{"compound": "Si3Ge2Sn", "space_group": "P3m1", "system": "+0.5% biaxial strain in the (0001) plane", "method": "PBEsol", "remark": "doubtful: the gap is so narrow that the bands may be crossed or inverted", "theoretical E_g [eV]": 0.1}
{"compound": "ordered Al0.6Ga0.4P", "space_group": "R3m", "method": "PBEsol", "D_calc [g/cc]": 3.067, "mean nearest-neighbour distance [angstrom]": 2.361, "lattice parameter a [angstrom]": 3.859, "lattice parameter c [angstrom]": 47.26, "average Al-site bond length (4 nearest neighbors) [angstrom]": 2.365}